Sr3BiO6 in R-3, neutral Sr vacancy, 40-atom cell, from the pure elements / DFT-LDA (remark: doubtful: it includes the strain energy of another functional's geometry) / formation enthalpy 10.54 eV
In<sub>3</sub>GaAs<sub>4</sub> in Pm, S<sub>As</sub> center (site 4 of 4), 1-in-16 replacement / r2SCAN meta-GGA / substitution energy E<sub>sub</sub> 0.18 eV
(110)-oriented ScHfIrPd surface in F-43m, 11.5 Å thick layer / MVS / average DOS within approximately ±0.2 eV of the Fermi level 0.563 states/eV per atom
(110)-oriented Pt<sub>8</sub>Ge surface in I4/mmm, 11.7 Å thick layer / HSE06 hybrid DFT / average DOS within approximately ±0.2 eV of the Fermi level 0.756 states/eV per atom
BaCaLa<sub>2</sub>Rh in P4/mmm, neutral O<sub>i</sub> center, relative to the pure elements, supercell of 30 atoms / WC (remark: doubtful: it includes the strain energy of another functional's geometry) / formation enthalpy -5.36 eV
NbWS3Se in Pm, sheet, 2 layers / HISS (remark: doubtful) / workfunction 5.94 eV
Ni<sub>2</sub>As in Fm-3m, Ga<sub>As</sub> center, Ga doping level: 25% / HISS / average DOS within approximately ±0.4 eV of the Fermi level 0.492 states/eV per atom
(110)-oriented Ta<sub>5</sub>Ru<sub>3</sub> surface in P4/mmm, 9.0 Å thick layer / DFT (PBEsol) / average DOS within approximately ±0.2 eV of the Fermi level 0.912 states/eV per atom
NaMg<sub>2</sub>AlSe<sub>2</sub>S<sub>2</sub> in Fmm2 / DFT-LDA / conduction-band effective mass 0.23 m0
Ag<sub>2</sub>Al<sub>6</sub>AsP<sub>3</sub>Te<sub>4</sub> in Fmm2 / HSE06 hybrid DFT / density 4.288 g/cm3 / nearest-neighbor distance averaged over all atoms 2.508 Å / cell length a 8.140 Å / b 8.143 Å / lattice parameter c 24.67 Å / average distance from As to its 4 nearest neighbors 2.479 Å
SrIrNiSb<sub>2</sub>, (100) surface slab, film thickness ~11 Å, plane indexed on the ordered lattice, Rh replacing the outermost Ir atoms / TM / average DOS within approximately ±0.2 eV of the Fermi level 0.651 states/eV per atom
CuIn3 in P21/m, (010) surface, 7.9 Å film / r2SCAN meta-GGA / calculated VBM–CBM gap 0.00 eV
ytterbium(II) bromide in Pnnm / HSE06 hybrid DFT (remark: doubtful: two programs disagree under PBEsol; 4f levels left out) / calculated VBM–CBM gap 5.77 eV
Al2SiO5 in Cmcm / HSE06 hybrid DFT / hole conductivity effective mass (directional harmonic mean) 1.877 m0
(001)-oriented Co<sub>3</sub>Si surface in Cmcm, 10.9 Å thick layer / r2SCAN meta-GGA / workfunction 4.84 eV
Sc<sub>2</sub>RuIr, (110) surface slab, approximately 9 Å thick, with Co on the outermost Ir sites / HSE06 hybrid DFT (remark: doubtful) / workfunction 3.80 eV
Ca<sub>2</sub>PtPd in Fm-3m, Ni<sub>Pd</sub> center, 1-in-8 replacement / DFT (PBEsol) / average DOS within approximately ±0.4 eV of the Fermi level 0.317 states/eV per atom
CoNi<sub>2</sub>Cu<sub>3</sub>Al<sub>6</sub> in Cmmm / DFT-LDA / average DOS within approximately ±0.4 eV of the Fermi level 0.337 states/eV per atom / max. atomic spin moment m<sub>s</sub> 0.000 Bohr magnetons
Zn3S2Te in P3m1, (11-20) surface, 5.9 Å film / HSE06 hybrid DFT / calculated smallest direct gap 2.968 eV
CoPt<sub>6</sub>Ni<sub>5</sub> in P4/mmm, neutral Vac<sub>Ni</sub> center (site 3 of 3), relative to the pure elements, supercell of 48 atoms / r²SCAN+rVV10 (remark: doubtful: it includes the strain energy of another functional's geometry) / formation enthalpy 1.26 eV
(110)-oriented TiNb<sub>2</sub>As surface in I-4, 14.4 Å thick layer / r2SCAN meta-GGA / surface formation energy 1.68 J m-2
B3P2As in P3m1, neutral P vacancy (site 1 of 2), 24-atom cell, from the pure elements / MACE-MPA-0 (machine-learned potential) / formation enthalpy 3.86 eV
L21 MnCo<sub>2</sub>Ge, Cd<sub>Mn</sub> center, Cd doping level: 12.5% / PBEsol+DMFT / largest local d moment surviving at long times in the paramagnet 3.424 Bohr magnetons / largest instantaneous d-shell moment m<sub>inst</sub> 3.603 Bohr magnetons
(100)-oriented In<sub>4</sub>GaAs<sub>5</sub> surface in I-4m2, 8.5 Å thick layer / BEEF-vdW / conduction band minimum below the vacuum level 4.31 eV